Simulation summary

formula & space group & system & theory & remark & result \\
\hline
Be2ZnSe3 & Cc & - & OFR2 & - & E$_{form}$ -0.82 eV per atom \\
Ti3N & R-3c & - & MACE-MPA-0 (machine-learned potential) & - & E$_{form}$ -0.99 eV per atom \\
HfCuSn & P-6m2 & - & SevenNet-l3i5 (machine-learned potential) & - & G$_{VRH}$ 34.70 GPa; VRH-averaged elastic modulus E 94.73 GPa; C$_{11}$ 176.3 GPa; C$_{12}$ 110.2 GPa; C$_{13}$ 99.73 GPa; C$_{33}$ 117.9 GPa \\
rhombohedral TaLaCa$_{2}$O$_{6}$ & R$\bar{3}$ & - & SevenNet-l3i5+D3(BJ) (machine-learned potential) & - & G$_{VRH}$ 57.66 GPa; VRH-averaged elastic modulus E 149.8 GPa; C$_{11}$ 230.8 GPa; C$_{12}$ 108.8 GPa; C$_{13}$ 71.30 GPa; C$_{33}$ 174.8 GPa \\
orthorhombic CuIrMg$_{2}$N$_{2}$ & Pmmm & - & r2SCAN & - & E$_{form}$ -0.20 eV per atom \\
orthorhombic IrPt & Pmmn & - & PBEsol & - & electron-phonon resistivity at 300 K 8.7 μΩ·cm \\
trigonal Ga$_{2}$Pd$_{2}$CaSr & P$\bar{3}$m1 & same cell size and shape as SrCaAu$_{2}$Ga$_{2}$ & r2SCAN & - & average nearest-neighbour interatomic distance 2.849 angstrom; average distance from the Pd site to its 3 nearest neighbors 2.641 angstrom \\
trigonal CrTiSe$_{2}$ & P$\bar{3}$1m & - & LDA & doubtful & E$_{form}$ -0.66 eV per atom \\
hexagonal AlAuZr & P6$_{3}$mc & - & PBEsol & - & density of states within about 0.2 eV of the Fermi energy 0.307 states/eV per atom; G$_{VRH}$ 73.13 GPa; VRH-averaged elastic modulus E 184.7 GPa; C$_{11}$ 245.3 GPa; C$_{12}$ 103.4 GPa; C$_{13}$ 79.96 GPa \\
rhombohedral Nb$_{2}$ZrN$_{3}$ & R32 & - & SCAN+rVV10 & - & density of states within about 0.4 eV of the Fermi energy 0.328 states/eV per atom \\
rhombohedral V$_{2}$MoC$_{2}$ & R$\bar{3}$m & - & PBEsol & - & density of states within about 0.2 eV of the Fermi energy 0.755 states/eV per atom; G$_{VRH}$ 138.6 GPa; VRH-averaged elastic modulus E 352.6 GPa; C$_{11}$ 489.6 GPa; C$_{12}$ 128.2 GPa; C$_{13}$ 162.1 GPa \\
rhombohedral FeFrF$_{6}$ & R$\bar{3}$ & - & HISS & - & G$_{VRH}$ 4.73 GPa; VRH-averaged elastic modulus E 11.32 GPa; C$_{11}$ 12.21 GPa; C$_{12}$ 0.25 GPa; C$_{13}$ 2.70 GPa; C$_{33}$ 24.54 GPa \\
cubic AuPdCa$_{2}$ & Fm$\bar{3}$m & under biaxial strain of -1% in the (110) plane & r2SCAN & - & lowest zone-center optical phonon frequency (negative if imaginary) 53.40 cm⁻¹ \\
orthorhombic SnCa$_{2}$O$_{4}$ & Pbam & - & PET-MAD-S 1.6 (machine-learned potential) & - & lowest zone-center optical phonon frequency (negative if imaginary) 105.9 cm⁻¹ \\
orthorhombic ordered Ta$_{0.5}$Nb$_{0.5}$N & Pmm2 & - & r2SCAN & doubtful & reciprocal of the direction-averaged inverse hole effective mass 0.193 m_e \\
rhombohedral Ge$_{3}$C & R3m & [11$\bar{2}$0] axis strained uniaxially by -0.75% & HSE06 & - & calculated E$_{gap}$ 0.00 eV \\